Simulation summary

| Compound | Symmetry | System | Method | Remark | Result |
|---|---|---|---|---|---|
| amorphous-phase InGaZnO₄ | - | O atom (neighbours Zn at 1.89 Å (which has 5 O), Zn at 1.95 Å (3 O), In at 2.05 Å (6 O); 2.84 Å from the defect) at an O vacancy holding two H (charge 0; as two H on metals; the missing O was bonded to 3 In and 1 Zn; nearest metals In at 2.1 Å, In at 2.3 Å, Zn at 2.3 Å, In at 2.4 Å and Zn at 2.9 Å) | HSE06 on r²SCAN geometries | such values missed their lab check; a learned potential made the glass; includes a lasting rearrangement of the glass | ¹⁷O quadrupolar coupling constant C_Q 4.58 MHz; EFG asymmetry parameter η 0.65 |
| gas-phase ion-pair dissociation e⁻ + COF₂ → FCO⁺ + F⁻ + e⁻ | - | - | r²SCAN-D4//ωB97X-D3(BJ) | not checked against measurements | thermodynamic threshold energy at 0 K 11.36 eV |
| bare Mo(110) | - | HfCl4 adsorbed on a full inhibitor layer of acetic acid (bound by AcOH → C2H3O* + O* + ½ H2; 3.9 per nm²), 1.54 nm² cell | optB88-vdW//r²SCAN+rVV10 | not checked against measurements | non-dissociative adsorption energy (negative if bound) -1.68 eV |
| gaseous RuI4 | - | name: ruthenium tetraiodide | r²SCAN-D4//ωB97X-D3(BJ) | not checked against measurements; probably a little low, as the bonds to iodine come out too short | EA (vertical) 2.86 eV |
| MnP-type NiSi | Pnma | - | RPBE | not checked against measurements | specific Sharvin conductance, (111) plane 0.613 ×10¹⁵ S/m²; average Sharvin conductance per unit area over all plane orientations 0.597 ×10¹⁵ S/m² |
| gaseous TiHF⁻ | - | doublet, anion of: fluorohydridotitanium | PBE0-D3(BJ)//ωB97X-D3(BJ) | a ground state's spin is unsure | ΔE_elec (quartet − doublet) 0.00 eV |
| gaseous SnMe2(NH2)2 | - | name: diamidodimethyltin | B2GP-PLYP-D3(BJ)//ωB97X-D3(BJ) | not checked against measurements | ionisation energy (vertical) 8.64 eV; adiabatic ionisation energy 8.01 eV |
| β1-NiZn | #123 | cell and coordinates from the r²SCAN meta-GGA | HSE06 + Boltzmann transport with a constant mean free path | the same calculation in r2SCAN missed its lab check; so anisotropic that a polycrystal's value can lie far from the mean | single-band carrier concentration at 295 K from the absolute value of the mean RH 21.2 ×10²² cm⁻³; Hall-effect mobility at 295 K per nm of carrier mean free path 0.298 cm²/(V s) |